1. CH$_3$C(CH)O/Ru(0001): rev-vdW-DF2 shortest bond from adsorbate C to surface Ru 2.13 Å, shortest bond from adsorbate O to surface Ru 2.08 Å, longest C-H bond length within the adsorbate 1.11 Å, longest C-C bond length within the adsorbate 1.50 Å, C-O bond length within the adsorbate 1.28 Å